DFT results

* FeMo (space group Pm-3m): rSCAN DOS within ~0.4 eV of E<sub>F</sub> 0.768 states/eV per atom, spin polarization near the Fermi level 26.76 %, largest atomic spin magnetic moment 2.543 Bohr magnetons
* NbWAl10 (space group P312), neutral Nb-on-Al antisite (site 1 of 5), 36-atom cell: GGA-PBE DOS within ~0.4 eV of E<sub>F</sub> 0.252 states/eV per atom